Computed values

Formula	Symmetry	Case	Method	Result
RuCo3Ni2(11-20) slab	P3m1	thickness t = 5.1 Å	PBEsol	E_surf 2.92 J m⁻²
YAlO3	R-3c	(11-20) surface, 5.3 Å film	r2SCAN	conduction band minimum below the vacuum level 1.95 eV
Sc2InN3(001) slab	Immm	thickness t = 19.2 Å	LDA	ionization energy 4.09 eV
Li2CuO2	Immm	(010) surface, 5.5 Å film	PBEsol	electron work function 3.29 eV
Mg3Zn2HgO6(100) slab	C2	thickness t = 9.8 Å	r²SCAN+SOC	conduction band minimum below the vacuum level 4.41 eV
HfTa2C3	Immm	neutral vacancy on the carbon sublattice (site 1 of 2), 30-atom simulation cell, with respect to the elemental phases	LDA	formation enthalpy 0.88 eV
AuCrS2	R-3m	-	PBE	largest atomic spin magnetic moment 2.871 μB
HfZrTiN3	Imm2	neutral N vacancy (site 1 of 3), 30-atom cell	r2SCAN	density of electronic states g(E) within roughly 0.4 eV on either side of the Fermi level 0.388 states/eV per atom